Calculated properties

Within r²SCAN, neutral Nb on the Hf site (next to 2 C and 4 N) in Hf2Nb2CN3 (No. 123) (cell size N_atoms = 32) is found to have a mean outward shift of the defect site's first shell of neighbours of 0.018 Å and a largest shift of a host atom of 0.048 Å.